Calculated properties

Q: What does PBEsol give for Pt_2 on clean β-Si3N4(0001) (lowest-energy isomer identified, without surface reaction) (remark: the same calculation in r2SCAN+rVV10 missed its lab check; a cluster changed between flat and heaped in this method; the surface is metastable, as it has a lower form)?
A: The binding energy per atom against isolated adatoms (positive if bound) is 0.09 eV, the energy to detach one atom as an isolated adatom is 0.18 eV and the energy per atom relative to the bulk metal is 0.24 eV.

Q: What does r2SCAN+rVV10 give for Pt_4 on TiN(111) whose next N layer is fully replaced by NH (lowest-energy isomer identified, without surface reaction) (remark: this method missed its lab check; rests on an intact structure that is metastable against reacting with the surface; an idealized termination)?
A: The binding energy per atom against isolated adatoms (positive if bound) is 1.43 eV, the energy to detach one atom as an isolated adatom is 1.91 eV, the energy per atom relative to the bulk metal is 2.47 eV, the binding energy per atom against free atoms (positive if bound) is 3.64 eV and the energy to split into adsorbed clusters of 2 and 2 atoms is 2.50 eV.

Q: What does PBEsol give for a 5-atom platinum nucleus on the clean α-Al2O3(0001) surface (lowest-energy isomer identified, without surface reaction) (remark: the same calculation in r2SCAN+rVV10 missed its lab check)?
A: The binding energy per atom against isolated adatoms (positive if bound) is 1.89 eV, the energy to detach one atom as an isolated adatom is 2.11 eV, the energy per atom relative to the bulk metal is 1.99 eV and the energy to split into adsorbed clusters of 3 and 2 atoms is 2.84 eV.

Task: estimate the r2SCAN+rVV10 result for 6-atom Au cluster on CH3-covered Si(111) with full coverage of one CH3 on each top-layer Si atom (lowest-energy isomer identified, without surface reaction) (remark: this method missed its lab check; may include a change of the surface itself).
Answer: binding energy per atom against isolated adatoms (positive if bound) 1.89 eV